Computed values

formula  symmetry  case  functional  energy relative to the unstrained cell [meV/atom]  mean in-plane stress, positive in tension [GPa]
ordered Si<sub>0.5</sub>Ge<sub>0.5</sub>  P3m1  (0001) biaxial strain, ε = +3.6%  GGA-PBEsol  30.91  5.924